HISS run on a Ge dangling bond (backed by three Ge) with added NH2 near the interface of GeO2 on Ge(001), 1.4 Å into the Ge from interface 2 (remark: one site in one model; shallow levels aren't counted; a lower structure may be missing; the passivant also bonds to other atoms; its depth differs with its charge) finished: stable charge across the gap of Ge = 0.00 e